Computed values

Q: What does HSE06 give for Nd2NiHfAs2F4 (P3m1)?
A: The theoretical density is 7.80 g/cm3 and the ΔE vs. competing phases is 37 meV per atom.

Task: estimate the r²SCAN+rVV10 result for Y2ZrGeTe6 (P6_3/mcm).
Answer: theoretical density 5.29 g/cm3, ΔE vs. competing phases 142 meV per atom and E_coh 4.41 eV atom⁻¹

Task: estimate the r2SCAN result for Sc7Si3 (P63mc).
Answer: theoretical density 3.13 g/cm3, ΔE vs. competing phases 53 meV per atom, E_coh 4.81 eV atom⁻¹ and N(E_F) 0.63 per eV per atom

Task: estimate the r2SCAN result for In2SnO5 (Cc) (spin-paired calculation).
Answer: theoretical density 6.98 g/cm3 and E_coh 4.59 eV atom⁻¹

Q: What does r²SCAN+rVV10 give for FeRuP3 (Pmn2_1)?
A: The theoretical density is 6.29 g/cm3, the ΔE vs. competing phases is 21 meV per atom, the E_coh is 5.04 eV atom⁻¹ and the N(E_F) is 0.03 per eV per atom.

Task: estimate the r2SCAN result for ZrSi2N4 (R-3).
Answer: theoretical density 4.00 g/cm3 and E_coh 6.26 eV atom⁻¹

Q: What does r2SCAN give for Ba2CuSe3 (Pnma)?
A: The theoretical density is 5.44 g/cm3, the ΔE vs. competing phases is 55 meV per atom, the E_coh is 4.20 eV atom⁻¹ and the N(E_F) is 0.76 per eV per atom.

Q: What does r²SCAN+U+rVV10 give for Bi2VO4 (C2/c)?
A: The theoretical density is 7.60 g/cm3, the ΔE vs. competing phases is 52 meV per atom and the N(E_F) is 0.02 per eV per atom.